Simulation summary

r2SCAN meta-GGA run on Y2CaTe3 [Immm] finished: lattice constant a = 4.387 Å, lattice constant b = 6.216 Å, lattice constant c = 13.23 Å, density = 5.530 g/cm³, mean distance to the nearest neighbour = 3.097 Å, shortest distance between two atoms = 3.085 Å
PBEsol+DMFT run on Ga3Co2V [P4/mmm], neutral Co antisite on the vanadium site (Co_V), 24-site supercell finished: largest lasting moment of a d shell in the paramagnet = 0.997 μB, largest instantaneous moment of a d shell = 1.943 μB
rVV10 run on Tl2Li5 [R-3m], neutral vacant Li site (VLi) (site 1 of 3), 28-site supercell finished: density of states within about 0.4 eV of the Fermi level = 0.359 states/eV per atom
optPBE-vdW run on OsPuB4(010) slab [Cmmm], 14.1 Å slab (remark: not the ground state) finished: calculated band gap = 0.00 eV
DFT (PBEsol) run on InZrTe(100) slab [I4/mmm], 8.0 Å slab (remark: doubtful) finished: density of states within about 0.2 eV of the Fermi level = 0.774 states/eV per atom
rev-vdW-DF2 run on Rh3GeBi2(100) slab [Cmc2_1], 5.8 Å slab (remark: doubtful: it includes the strain energy of another functional's geometry) finished: surface energy = 0.82 J/m2
DFT (PBEsol) run on AgPd6Mn2 [C2/m] (remark: not the ground state) finished: bulk modulus = 169 GPa
DFT-LDA run on GaSc2Y2N5 [R-3m], neutral native Sc interstitial (Sc_i), 30-site supercell finished: calculated widest gap near the Fermi level = 0.384 eV, calculated gap between filled and empty levels = 0.000 eV
r2SCAN+D3(BJ)-ATM run on K2CdGeO4 [I-4] finished: calculated band gap = 3.01 eV
HSE06 hybrid DFT run on BaAu2In [R-3m], Sr substituting for Ba, 1 in 8 (remark: doubtful: it includes the strain energy of another functional's geometry) finished: substitution energy = 0.11 eV
HISS+SOC run on Y2IrNi [P21/m] finished: calculated band gap = 0.00 eV
r2SCAN meta-GGA run on ZrMnRh2 [P4/mmm], neutral Rh-on-Mn antisite, 32-atom cell (remark: not the ground state) finished: density of states within about 0.4 eV of the Fermi level = 0.409 states/eV per atom, spin polarisation near the Fermi level = -0.93 %, net spin moment of the cell = 33.72 μB
Stillinger-Weber (force field) run on ZnCd4STe2Se2 [C2] finished: shear modulus (Hill average) = 27.56 GPa, Young's modulus (Hill average) = 70.47 GPa, highest zone-centre vibration of the computed cell = 362.9 cm⁻¹, energy of mixing from Cd4ZnSTe4 and Cd4ZnSSe4 in the Imm2 structure = 10.41 meV/atom, Poisson's ratio (Hill average) = 0.278, longitudinal speed of sound in a polycrystal = 3.999 km/s
r2SCAN meta-GGA run on thortveitite-type In2Ge2O7 [C2/m], Zr substituting for In, 1 in 6 finished: lattice constant a = 6.867 Å, lattice constant b = 8.761 Å, lattice constant c = 4.968 Å, mean distance from the doped site to its 6 nearest neighbours = 2.095 Å, change in volume per atom = 1.711 %
rev-vdW-DF2 run on Hf5Te4(110) slab [I4/m], 7.5 Å slab (remark: doubtful: it includes the strain energy of another functional's geometry) finished: surface energy = 0.67 J/m2
DFT (PBEsol) run on GaAlHf8Ge2B4 [Imm2] (remark: doubtful: the cells may differ in a second way, such as a distortion that only some of them made, so their differences needn't come from the stated change) finished: density of states within about 0.4 eV of the Fermi level = 0.580 states/eV per atom, energy of mixing from Hf4GaGeB2 and Hf4AlGeB2 in the P-6m2 structure = 0.494 meV/atom
HSE06 hybrid DFT run on W2NbC3 [P-6m2], substitutional B on the C site (BC) (next to 6 W), 1 in every 12 substituted finished: density of states within about 0.4 eV of the Fermi level = 0.347 states/eV per atom
r2SCAN meta-GGA run on Al3Cu2CoZrHf2(010) slab [Amm2], 11.1 Å slab finished: density of states within about 0.2 eV of the Fermi level = 0.613 states/eV per atom
BEEF-vdW run on In3Ga3SSe5, sheet finished: calculated widest gap near the Fermi level = 1.566 eV, calculated gap between filled and empty levels = 1.566 eV
r2SCAN meta-GGA run on GaAlNi5Mn [Fmm2] finished: net moment = 0.62 μB/atom
r2SCAN+SOC run on Rh5Zn4Si [P4/mmm], (110) surface, 4.2 Å film (remark: doubtful: it includes the strain energy of another functional's geometry) finished: surface energy = 1.88 J/m2
MS1 run on V3Ti(110) slab [Cmcm], 9.9 Å slab finished: density of states within about 0.2 eV of the Fermi level = 1.387 states/eV per atom
r2SCAN meta-GGA run on Zn4La(110) slab [Cmcm], 15.9 Å slab finished: work function = 3.52 eV
DFT-LDA run on Al4Ga4AsSb7 [P1], neutral As antisite on the Ga site (AsGa) (site 1 of 4), 32-site supercell, all Δμ = 0 relative to the elemental phases (remark: doubtful: it includes the strain energy of another functional's geometry) finished: defect formation energy = 1.30 eV
r2SCAN meta-GGA run on Ag3Cu [P63/mmc], (0001) surface, 9.1 Å film finished: work function = 4.47 eV
SevenNet-l3i5 (machine-learned potential) run on SnAu2BaS4 [I222] finished: bulk modulus = 23 GPa
HSE06 hybrid DFT run on SnIn [P-6m2], substitutional Ga on the In site (GaIn), 1 in every 18 substituted finished: substitution energy = 0.17 eV
r2SCAN meta-GGA run on Pd2Ni [I4/mmm], (100) surface, 6.8 Å film finished: surface energy = 1.88 J/m2
r2SCAN+D3(BJ) run on ZrSe2I2 [C2/m] finished: volume = 32.7 Å³/atom
r2SCAN meta-GGA run on Zn2Ir3La [P6/mmm], neutral native Zn interstitial (Zn_i), 36-site supercell finished: largest shift of a host atom = 0.884 Å
HISS+SOC run on Te(010) slab [P2_12_12_1], 17.0 Å slab finished: ionization energy = 4.93 eV; vs observed: Te (P3121): ionisation energy = 4.9 eV (sum of gap and electron affinity)
r2SCAN meta-GGA run on Ag4CdGe2S7 [Cc], Zn substituting for Ge (site 2 of 2), 1 in 4 finished: substitution energy = 0.71 eV